DFT results

* Mn2NiAuSb2 (R3m), +1% biaxial strain in the (0001) plane, other dimensions held: DFT-PBE mean distance to the nearest neighbour 2.608 Å, shortest distance from Au to its first shell of neighbours 2.737 Å, longest distance from Au to its first shell of neighbours 2.851 Å
* LiCu4BiO4 (C2), -1.5% biaxial strain in the (001) plane: DFT-PBEsol longest distance from Li to its first shell of neighbours 2.067 Å, strain normal to the (001) plane 1.331 %
* ordered InSe$_{0.25}$S$_{0.75}$ (Pm, #6), shear strain of +2.4% between the [001] and [010] directions: DFT-PBEsol hole mass (harmonic mean over directions) 0.301 m_e, energy relative to the unstrained cell 0.866 meV/atom, shear stress 0.527 GPa
* delafossite YCuO2 (R-3m), at 1.5 GPa: AM05 (remark: doubtful) hole mass (harmonic mean over directions) 1.566 m_e
* AsTe (Fm-3m, #225), under biaxial strain of -0.5% in the (001) plane: DFT (LDA) volume 24.2 Å³ per atom
* Hf$_3$In$_2$Ga$_3$ (P-6m2, #187): DFT-PBEsol density of states within about 0.2 eV of the Fermi level 0.553 states/eV per atom
* ScLuTa$_2$O$_8$ (P2, #3): DFT-r2SCAN (remark: doubtful) hole mass (harmonic mean over directions) 2.175 m_e
* MgZn5O6 (Cm), +2.4% uniaxial strain along [100]: HSE06@PBE theoretical band gap 2.76 eV
* MgCd$_2$SSe$_2$ (Imm2, #44), -3.6% biaxial strain parallel to (001), zero out-of-plane strain: AM05 energy relative to the unstrained cell 26.71 meV/atom, mean in-plane stress, positive in tension -4.619 GPa
* Ba$_3$In$_2$O$_3$Se$_3$ (Imm2, #44): DFT-PBEsol volume 24.8 Å³ per atom
* ordered Sn$_{0.5}$Ge$_{0.5}$O (P4/nmm, #129), under biaxial strain of +3% in the (001) plane: r²SCAN+rVV10 lowest optical phonon at the zone centre (negative if imaginary) -129.1 cm⁻¹
* InGaAlP3 (Cm): DFT-PBE volume 22.5 Å³ per atom
* InAl7P5As3 (Cm): DFT-PBE density 3.156 g/cm³, mean distance to the nearest neighbour 2.410 Å, lattice constant a 26.16 Å, lattice constant b 3.991 Å, lattice constant c 6.912 Å, β of the conventional cell 95.02 °
* In$_2$B$_3$Sb$_5$ (R3m, #160): DFT-PBEsol density 6.228 g/cm³, mean distance to the nearest neighbour 2.389 Å, lattice constant a 3.559 Å, lattice constant c 63.51 Å, mean distance from the B site to its 4 nearest neighbours 2.227 Å
* In$_2$S (Pn-3m, #224): rSCAN (remark: doubtful) density of states within about 0.2 eV of the Fermi level 0.567 states/eV per atom
* Ba2PCl (R-3m), +4.5% uniaxial strain along [1-100], other dimensions held: DFT-PBE lowest optical phonon at the zone centre (negative if imaginary) 55.68 cm⁻¹
* GeBi2Te4, sheet, +1.6% biaxial strain in its plane: HSE06@PBE theoretical band gap 0.67 eV
* Co$_3$Ni$_4$Al$_4$ (P3m1, #156): DFT-PBEsol volume 11.7 Å³ per atom
* ordered Cs$_{0.5}$Na$_{0.5}$F (R-3m, #166): revPBE volume 21.7 Å³ per atom
* Mn$_6$SSe$_4$Te (P3m1, #156), lattice fixed to that of Zn$_6$SSe$_4$Te: DFT-PBEsol theoretical band gap 0.00 eV
* Ni$_5$CoSn$_2$ (Amm2, #38), P = 5 GPa: DFT-PBE magnetic moment 0.11 μB per atom
* ScTaSbP (P63mc): RPBE density of states within about 0.4 eV of the Fermi level 0.276 states/eV per atom
* Sc$_6$InAlN$_8$ (Pmmm, #47), uniaxial [100] strain of +0.75%: DFT-PBE volume 11.4 Å³ per atom
* AsSbI$_6$ (R3, #146): PBE+D3(BJ) formation energy -0.59 eV per atom
* Cs$_2$PbO$_3$ (Cmcm, #63), under biaxial strain of +3% in the (001) plane: MACE-MPA-0+D3(BJ) (machine-learned potential) energy relative to the unstrained cell 9.220 meV/atom, mean in-plane stress, positive in tension 1.966 GPa
* Pd$_3$HgCd$_3$Sn (Pm, #6), under biaxial strain of +2% in the (100) plane: SevenNet-l3i5 (machine-learned potential) volume 19.4 Å³ per atom
* rock-salt ZrC: DFT-PBE bulk modulus 224 GPa; vs measured: bulk modulus 214.2 GPa (NaCl type (B1), 298 K, sample density 6.118 g/cm3)
* PbSi$_5$C$_4$Ge$_2$ (R3, #146): MACE-MPA-0 (machine-learned potential) (remark: without LO-TO splitting) highest zone-center phonon 572 cm⁻¹
* VCo$_2$Ge (Fm-3m, #225), P = 12 GPa: SevenNet-0 (machine-learned potential) volume 11.5 Å³ per atom
* MnZnO$_2$ (Pmc2$_1$, #26), under biaxial strain of -3% in the (001) plane: rigid-ion Morse (force field) energy relative to the unstrained cell 9.893 meV/atom, mean in-plane stress, positive in tension -4.446 GPa
* cubic ZrO2 (Fm-3m): LDA (VWN) hole mass (harmonic mean over directions) 0.716 m_e
* rock-salt InAs (Fm-3m, #225): DFT-PBE density of states within about 0.2 eV of the Fermi level 0.602 states/eV per atom, mean Fermi velocity 8.096 10⁵ m/s